Computed values

Crystal  Symmetry  Case  Theory  Remark  WF [eV]
orthorhombic AlPtY(010) surface  Pnma  8.7 Å thick  vdW-DF2  -  4.20
tetragonal PdY3Zn2(110) surface  P4/mmm  5.0 Å thick  r2SCAN+SOC  -  3.21
trigonal Pt2Rh7(0001) surface  P-31m  19.8 Å thick  PBEsol  -  5.37
tetragonal CaRh2Y(110) surface  P4/mmm  7.1 Å thick  r2SCAN  -  3.63
trigonal C2Ga2TaTi3(11-20) surface  P3m1  4.6 Å thick  PBEsol  -  3.76
hexagonal Al3Sc3Si2Zn(10-10) surface  P-62m  5.8 Å thick  HSE06  doubtful  3.22
orthorhombic CoNb(010) surface  Pnma  4.0 Å thick  r2SCAN+rVV10  -  4.57
Nb2MoGa2  P4/mbm  (100) surface, 10.1 Å film  PBEsol  -  4.30
TeAsCl  -  neutral As-on-Te antisite in a sheet, 36-atom cell  HSE06  doubtful  7.13
tetragonal GeLaRu(100) surface  P4/nmm  4.3 Å thick  HISS  -  3.39
tetragonal MoP (molybdenum phosphide)  I41md  (110) facet, 4.5 Å thick  PBEsol  -  4.95
hexagonal AuC2Nb4Si(11-20) surface  P-6m2  4.8 Å thick  r2SCAN  -  4.00